First-principles data

compound, symmetry, system, expt., method, result
InAlN2, "Pna21, orthorhombic", "(100) surface plane, 14.3 Å film", "Al0.5In0.5N (alloy, wurtzite, P63mc): optical gap = 2.56 eV (film, sputtered on sapphire, degenerate n-type 10^20-10^21 cm-3, Burstein-Moss shifted)", HSE06@PBE, calculated E_gap 2.14 eV
HfSiC2, P63mc, -, -, PET-OMat-S (machine-learned potential), incompressibility 157 GPa